DFT results

## Sr2Sn4TeS5 (C2)
DFT (PBEsol) results
remark: doubtful: the cell and its end members may not have kept one structure
formation energy referenced to the Immm phases of SrSn2Te3 and SrSn2S3: 22.93 meV atom⁻¹